First-principles data

Calculations on a neutral vacancy on the Sn sublattice (V_{Sn}) (site 3 of 3) in tetragonal La2Ir3PtSn4 (P-4m2) (30-atom simulation cell, with respect to the elemental phases) with MACE-MPA-0 (machine-learned potential) yield a formation energy E_f of 2.2 eV.

Calculations on a neutral Hf vacancy (15-fold site) in Hf5IrNi2 (Fmmm) (32-atom cell) with LDA yield an electronic density of states near the Fermi level (within about 0.4 eV) of 1.010 states/eV per atom.

Calculations on the (101) surface of Zr4CoPd (P4/mcc) (4.1 Å film) with PBEsol yield a surface energy of 1.9 J m-2.

With r2SCAN, we obtain for rhombohedral V6GaN (R-3) a unit-cell edge length a of 7.250 Å, a lattice constant c of 6.635 Å, a ρ_calc of 6.423 g cm⁻³, a mean nearest-neighbor separation of 2.059 Å and an avg. distance from Ga to its 12 NNs of 2.681 Å.

With r2SCAN, we obtain for an As dopant on a Ge site (As_{Ge}) in orthorhombic IrRhGe4 (Fddd) (1 in every 16 substituted) an electronic density of states near the Fermi level (within about 0.4 eV) of 0.344 states/eV per atom.

With MACE-MPA-0 (machine-learned potential), we obtain for a Se dopant on a N site (Se_{N}) (next to 2 Nb and 4 Zr) in tetragonal Zr2TiNb2N5 (I4mm) (1 in every 25 substituted) a substitution energy E_sub of 3.9 eV.

With PBEsol, we obtain for the (10-11) face of hexagonal AlB2 (P6/mmm) (10.2 Å thick film) a work function φ of 4.4 eV.

Calculations on the (001) surface of Ti3Ta2C4 (C2/m) (6.5 Å film) with r2SCAN+SOC yield an electronic density of states near the Fermi level (within about 0.2 eV) of 0.647 states/eV per atom.

With PBEsol, we obtain for SrLaSi3 (Cmcm) a V/N of 23 Å3/atom.

With HSE06, we obtain for the neutral H interstitial (H_{i}) in rhombohedral MgCu5 (R32) (24-atom cell, Mg-rich growth conditions) (remark: doubtful: it includes the strain energy of another functional's geometry) a formation energy E_f of 0.3 eV.

With PBEsol, we obtain for a neutral native As interstitial (As_{i}) in trigonal Ga3NPAs (P3m1) (cell size N_atoms = 36) a theoretical widest DOS gap near the Fermi level E_F of 0.264 eV and a theoretical E_LUMO − E_HOMO of 0.000 eV.

With r2SCAN+rVV10, we obtain for β-RbCrCl3 (C2/m) (remark: not the ground state; doubtful: it includes the strain energy of another functional's geometry) a formation energy per atom of -1.8 eV/atom.

With HSE06, we obtain for monoclinic ordered ZrTe1.5Se0.5 (Cm) a formation energy per atom of -1.1 eV/atom.

Calculations on the (10-11) face of rhombohedral Ca4Pd2Au (R-3m) (12.7 Å thick film) with vdW-DF3-opt1 (remark: doubtful: it includes the strain energy of another functional's geometry) yield a surface energy of 0.9 J m-2.

With r2SCAN, we obtain for triclinic Ge2SnSi2C3 (P1) a V/N of 15 Å3/atom.

Calculations on a Si dopant on a Ga site (Si_{Ga}) (site 1 of 3) in a sheet of ordered In0.25Ga0.75Se (5.56% Si doping) with HSE06 (remark: doubtful) yield a work function φ of 3.7 eV.

Calculations on a neutral native C interstitial (C_{i}) in rhombohedral Hf6TiC7 (R-3m) (42-atom simulation cell, with respect to the elemental phases) with r2SCAN+SOC (remark: doubtful: it includes the strain energy of another functional's geometry) yield a formation energy E_f of 2.8 eV.

With HSE06, we obtain for an In dopant on an Al site (In_{Al}) (site 1 of 3) in monoclinic Ga5Al3As7Sb (Pm) (1 in every 6 substituted) a substitution energy E_sub of 0.6 eV.

With r2SCAN-L, we obtain for monoclinic Sn2BiSbSe2S3 (Cm) (remark: doubtful: it includes the strain energy of another functional's geometry) an alloy formation enthalpy from the Cm parent compounds Sn2BiSbSe5 and Sn2BiSbS5 of 1.727 meV per atom.

Calculations on the (010) surface of Mg3Zn3S5Se (Cm) (17.7 Å film) with MS2 yield a conduction band minimum below the vacuum level of 3.2 eV.

Calculations on the (001) face of monoclinic CdGeO3 (C2/c) (7.9 Å thick film) with r2SCAN yield a surface energy of 1.2 J m-2.

Calculations on a Se dopant on a Br site (Se_{Br}) (next to 3 Pb) in a sheet of CaPb2Br6 (1 in every 18 substituted) with HSE06 yield an ionization potential (IP) of 7.3 eV.

Calculations on a neutral Li antisite on the Se site (Li_{Se}) (3-fold site) in monoclinic Cs2Li2ThSe4 (C2/m) (cell size N_atoms = 27) with MS1 yield a cell spin magnetic moment of 1.003 Bohr magnetons and a max. atomic spin moment m_s of 0.245 Bohr magnetons.

Calculations on a Ru dopant on a Fe site (Ru_{Fe}) in hexagonal FePd3 (P63/mmc) (1 in every 6 substituted) with r2SCAN+rVV10 (remark: doubtful: it includes the strain energy of another functional's geometry) yield a substitution energy E_sub of 1.1 eV.

Calculations on the (010) surface of BaAg2Te2 (Pnma) (9.2 Å film) with mBEEF yield a conduction band minimum below the vacuum level of 3.1 eV.

With r2SCAN, we obtain for a neutral vacancy on the Ti sublattice (V_{Ti}) in a sheet of HfTi2Te6 (36-atom simulation cell, with respect to the elemental phases) (remark: doubtful) a formation energy E_f of 4.5 eV.

With SCAN, we obtain for a Bi dopant on a Pb site (Bi_{Pb}) in cubic K2Pb2O3 (I213) (1 in every 8 substituted) (remark: doubtful) a cell spin magnetic moment of 0.481 Bohr magnetons and a max. atomic spin moment m_s of 0.102 Bohr magnetons.

With AM05, we obtain for the (001) surface of TlTaSe3 (Pnma) (22.1 Å film) an ionization potential (IP) of 5.1 eV.

Calculations on tetragonal MoIr2Rh4Ga (P4/mmm) with r2SCAN yield a V/N of 14 Å3/atom.

With SevenNet-0 (machine-learned potential), we obtain for orthorhombic Mg4Sn3 (Immm) a V/N of 24 Å3/atom.

Calculations on orthorhombic Ca6Cu2PdAu3 (Cmmm) with SevenNet-0 (machine-learned potential) yield a V/N of 23 Å3/atom.

Calculations on Re substituting for Sn in Cu2ZnSnSe4 (I-42m) (1 in 5) with PBEsol (remark: doubtful: the moment doesn't fit the electron count, so bands are partly filled on this k-mesh) yield a cell spin magnetic moment of 1.242 Bohr magnetons and a max. atomic spin moment m_s of 0.588 Bohr magnetons.